Computed values

| compound | symmetry | theory | lowering of the cohesive energy by diffusion Monte Carlo [eV per atom] |
|---|---|---|---|
| hydrogen bromide phase III | - | derived from diffusion Monte Carlo on cohesion (with LDA's fixed nodes, against r²SCAN+rVV10) | 0.01 |
| HF | Cmcm | derived from diffusion Monte Carlo on cohesion (with LDA's fixed nodes, against r²SCAN+rVV10) | -0.01 |